LAK predicts that half-Heusler MgCuSn (remark: not checked against measurements) has a Sharvin conductance per unit area through the (001) plane of 0.702 ×10¹⁵ S/m², a Sharvin conductance per unit area through the (110) plane of 0.686 ×10¹⁵ S/m², a Sharvin conductance per unit area through the (111) plane of 0.713 ×10¹⁵ S/m² and a ⟨G/A⟩ in the ballistic limit, averaged over all plane normals of 0.701 ×10¹⁵ S/m².
TASK predicts that CrB-type calcium monosilicide (Cmcm, #63) (remark: not checked against measurements) has a Sharvin conductance per unit area through the (111) plane of 0.221 ×10¹⁵ S/m² and a ⟨G/A⟩ in the ballistic limit, averaged over all plane normals of 0.194 ×10¹⁵ S/m².
LAK predicts that SrRu2P2 (I4/mmm, #139) (r2SCAN lattice parameters and atomic positions) has a Sharvin conductance per unit area through the (001) plane of 0.286 ×10¹⁵ S/m², a Sharvin conductance per unit area through the (100) plane of 0.393 ×10¹⁵ S/m², a Sharvin conductance per unit area through the (110) plane of 0.386 ×10¹⁵ S/m², a Sharvin conductance per unit area through the (101) plane of 0.391 ×10¹⁵ S/m² and a Sharvin conductance per unit area through the (111) plane of 0.381 ×10¹⁵ S/m².
LAK predicts that CaNi2Zn3 (P6/mmm, #191) (r2SCAN lattice parameters and atomic positions) has a Sharvin conductance per unit area through the (0001) plane of 0.697 ×10¹⁵ S/m², a Sharvin conductance per unit area through the (10-10) plane of 0.426 ×10¹⁵ S/m², a Sharvin conductance per unit area through the (11-20) plane of 0.418 ×10¹⁵ S/m² and a Sharvin conductance per unit area through the (10-11) plane of 0.694 ×10¹⁵ S/m².
LAK predicts that Ba3Ga2Al3 (P63/mmc, #194) (r2SCAN lattice parameters and atomic positions) has a Sharvin conductance per unit area through the (0001) plane of 0.225 ×10¹⁵ S/m², a Sharvin conductance per unit area through the (10-10) plane of 0.226 ×10¹⁵ S/m², a Sharvin conductance per unit area through the (11-20) plane of 0.227 ×10¹⁵ S/m² and a Sharvin conductance per unit area through the (10-11) plane of 0.235 ×10¹⁵ S/m².
r2SCAN+SOC predicts that Ba7Al4Ge9 (Fmm2) (r2SCAN structure, axes c < a < b) has a Sharvin conductance per unit area through the (111) plane of 0.144 ×10¹⁵ S/m².
HSE06 predicts that alpha-NaHg (relaxed using the r2SCAN functional, c the shortest axis and b the longest) has a Sharvin conductance per unit area through the (001) plane of 0.471 ×10¹⁵ S/m², a Sharvin conductance per unit area through the (100) plane of 0.441 ×10¹⁵ S/m², a Sharvin conductance per unit area through the (010) plane of 0.276 ×10¹⁵ S/m², a Sharvin conductance per unit area through the (110) plane of 0.410 ×10¹⁵ S/m², a Sharvin conductance per unit area through the (101) plane of 0.485 ×10¹⁵ S/m² and a Sharvin conductance per unit area through the (011) plane of 0.444 ×10¹⁵ S/m².
PBEsol gives L12 VRh3 (remark: not checked against measurements) a Sharvin conductance per unit area through the (001) plane of 0.862 ×10¹⁵ S/m², a Sharvin conductance per unit area through the (110) plane of 0.807 ×10¹⁵ S/m², a Sharvin conductance per unit area through the (111) plane of 0.824 ×10¹⁵ S/m² and a ⟨G/A⟩ in the ballistic limit, averaged over all plane normals of 0.830 ×10¹⁵ S/m².
r2SCAN predicts that ScPdGa (Pnma) (r2SCAN structure, axes b < a < c) has a Sharvin conductance per unit area through the (111) plane of 0.593 ×10¹⁵ S/m².
r2SCAN predicts that lanthanum tritelluride (LaTe3) (Cmcm, #63) (r²SCAN meta-GGA geometry, axes labelled b, c, a from longest to shortest) (remark: without dispersion, so weakly bound layers or chains may lie too far apart) has a Sharvin conductance per unit area through the (111) plane of 0.384 ×10¹⁵ S/m².
PBEsol predicts that CaCu2Ge2 (I4/mmm, #139) (remark: not checked against measurements) has a Sharvin conductance per unit area through the (001) plane of 0.717 ×10¹⁵ S/m², a Sharvin conductance per unit area through the (100) plane of 0.550 ×10¹⁵ S/m², a Sharvin conductance per unit area through the (110) plane of 0.552 ×10¹⁵ S/m², a Sharvin conductance per unit area through the (101) plane of 0.586 ×10¹⁵ S/m², a Sharvin conductance per unit area through the (111) plane of 0.567 ×10¹⁵ S/m² and a ⟨G/A⟩ in the ballistic limit, averaged over all plane normals of 0.616 ×10¹⁵ S/m².
LAK predicts that V5SiB2 (I4/mcm, #140) (r2SCAN lattice parameters and atomic positions) has a Sharvin conductance per unit area through the (001) plane of 0.484 ×10¹⁵ S/m², a Sharvin conductance per unit area through the (100) plane of 0.432 ×10¹⁵ S/m², a Sharvin conductance per unit area through the (110) plane of 0.425 ×10¹⁵ S/m², a Sharvin conductance per unit area through the (101) plane of 0.438 ×10¹⁵ S/m² and a Sharvin conductance per unit area through the (111) plane of 0.437 ×10¹⁵ S/m².